| crystal | symmetry | system | method | remark | result |
|---|---|---|---|---|---|
| Ni3Se2(11-20)/Mg2PN3(100) | - | - | r²SCAN+rVV10 | this method failed a lab check: work of separation | work of separation 1.15 J/m² |
| cubic AlAu2Hf3 | Fd-3m | - | DFT (r2SCAN) | - | quadrupole coupling size (Au) 193 MHz; highest NQR line (Au) 96.5 MHz |
| Ti4AlN3 MAX phase | - | p-type carriers | HSE06 + SOC | - | highest power factor over relaxation time (300 K) 0.47 ×10¹⁰ W/(m K² s) |
| Au2GeS3 | Cmc21 | - | r²SCAN+rVV10 | - | field gradient Vzz (Au) -43.4 ×10²¹ V/m²; field gradient's asymmetry (Au) 0.36; quadrupole coupling size (Au) 574 MHz; highest NQR line (Au) 293 MHz |
| AuNb2S4 | P3m1 | 197Au Mössbauer spectrum | r²SCAN+rVV10 | - | quadrupole splitting (Au) -2.17 mm/s; field gradient Vzz (Au) -20.5 ×10²¹ V/m²; field gradient's asymmetry (Au) 0.00 |
| Sc3TiCo4 | P4/mmm | - | r²SCAN + SOC | - | orbital moments (spins along c, Ti) -0.015 μB; orbital moments (spins along a, Ti) -0.016 μB |
| orthorhombic CaCoO5As | P212121 | - | r²SCAN+U | - | quadrupole coupling size (Co) 27.8 MHz; highest NQR line (Co) 5.86 MHz; field gradient Vzz (As) -4.79 ×10²¹ V/m²; field gradient's asymmetry (As) 0.88; quadrupole coupling size (As) 36.0 MHz; highest NQR line (As) 20.2 MHz |
| tetragonal Al4AuCu3Sr2 | P-4m2 | - | DFT (r2SCAN) | - | field gradient Vzz (Au) 2.25 ×10²¹ V/m²; field gradient's asymmetry (Au) 0.00 |
| cubic TlCe3 | Pm-3m | - | DFT (r2SCAN) | - | magnetic moment 1.23 μB per atom |
| tetragonal AuCuPdMn | I-4m2 | - | DFT (r2SCAN) | - | field gradient Vzz (Au) 10.3 ×10²¹ V/m²; field gradient's asymmetry (Au) 0.00; quadrupole coupling size (Au) 136 MHz; highest NQR line (Au) 68.2 MHz |
| tetragonal Pt9FeHf2 | P4/mmm | - | r²SCAN + SOC | - | magnetic anisotropy constant 0.15 MJ/m³; magnetic anisotropy energy 0.18 meV per magnetic atom |
| ZrFePt6 | P4/mmm | - | r²SCAN + SOC | - | orbital moments (spins along a, Fe) 0.044 μB; orbital moments (spins along c, Fe) 0.054 μB |
| monoclinic GaInAg2Te2Se2 | C2 | - | GW (G₀W₀@r²SCAN) | - | theoretical band gap 1.31 eV |
| orthorhombic NbO2I | Pnma | - | HSE06 + SOC | - | undoped conductivity over relaxation time (a, 900 K) 3.2e-05 ×10¹⁸ per Ω m s |
| monoclinic Li2Sn(OH)6·2H2O | P21/c | temperature: 300 K | r²SCAN+rVV10 | - | lattice thermal conductivity (b) 4.0 W/(m K) |
| orthorhombic TlK2Br3 | Immm | - | r²SCAN+rVV10 | - | rms displacement at 298 K (K, a) 0.171 Å; rms displacement at 298 K (K, b) 0.175 Å; rms displacement at 298 K (K, c) 0.173 Å; rms displacement at 298 K (Tl, a) 0.187 Å; rms displacement at 298 K (Tl, b) 0.174 Å; rms displacement at 298 K (Tl, c) 0.179 Å |
| Bi2S3(100)/PtP2(110) interface | - | - | r²SCAN+rVV10 with HSE06 band edges | this method missed its lab check | valence offset (film less substrate) -0.36 eV; conduction offset (film less substrate) -0.61 eV |
| trigonal Mo2WS6 | P3m1 | p-type carriers | r²SCAN + SOC | The undoped crystal's own electrons and holes change the coefficient by 10 μV/K or more up to 10¹⁸ per cm³ at 900 K, and the second set's often at heavier doping and lower temperature too. Those values hang on the gap, and on giving electrons and holes the same relaxation time. r2SCAN usually makes a gap too narrow. HSE06 gives these bands a gap of 1.45 eV | highest power factor over relaxation time (with a coefficient of at least 100 microvolt per K, 300 K) 2.9 ×10¹⁰ W/(m K² s); highest power factor over relaxation time (with a coefficient of at least 100 microvolt per K, 600 K) 9.9 ×10¹⁰ W/(m K² s) |
| monoclinic Cs2KRhC6N6 | P21/c | conduction electrons | HSE06 + SOC | The electrons are so heavy that they may hop rather than move in bands, which the calculation assumes | highest power factor over relaxation time (300 K) 3.0 ×10¹⁰ W/(m K² s); highest power factor over relaxation time (600 K) 2.1 ×10¹⁰ W/(m K² s); highest power factor over relaxation time (900 K) 1.7 ×10¹⁰ W/(m K² s) |
| tetragonal YSr | P4/nmm | - | DFT (r2SCAN) | - | magnetisation 0.035 T; spin polarisation at Fermi level -31 % |
| CuAuZn4 | C2/m | 197Au Mössbauer spectrum | DFT (r2SCAN) | - | quadrupole splitting (Au) 1.77 mm/s; field gradient Vzz (Au) 16.5 ×10²¹ V/m²; field gradient's asymmetry (Au) 0.28 |
| orthorhombic Sb2Se3 | Pnma | Sb self-interstitial (Sb_i) | hybrid DFT (HSE06) | further charges may be stable; The perfect crystal gains by a distortion that a defect or a carrier set off in another calculation, so it is probably unstable at 0 K, and these numbers are for the undistorted form | transition level above valence band (+3/+1) 0.04 eV; transition level below conduction band (+3/+1) 0.84 eV; transition level above valence band (+1/0) 0.86 eV; transition level below conduction band (+1/0) 0.03 eV; transition level above valence band (0/-1) 0.86 eV; transition level below conduction band (0/-1) 0.02 eV |
| tetragonal BiPd6Fe | P4/mmm | - | r²SCAN + SOC | - | orbital moments (spins along c, Fe) 0.053 μB; orbital moments (spins along [110], Fe) 0.061 μB |
| Mn2RhAuN | P4/mmm | 197Au Mössbauer spectrum | DFT (r2SCAN) | - | quadrupole splitting (Au) 1.25 mm/s; field gradient Vzz (Au) 11.8 ×10²¹ V/m²; field gradient's asymmetry (Au) 0.00 |